Calculated properties

[rev-vdW-DF2] an antiparallel bilayer of SnS2 sliding from AbC AcB to AbC BaC stacking, at +4% biaxial strain, sites lettered from the bottom, anions in capitals (remark: not checked against measurements): maximum interfacial shear stress between the sliding layers = 473 MPa
[rev-vdW-DF2] a parallel bilayer of MoS2 sliding from AbA BcB to AbA CaC stacking, at +4% biaxial strain, sites lettered from the bottom, anions in capitals (remark: not checked against measurements): maximum interfacial shear stress between the sliding layers = 536 MPa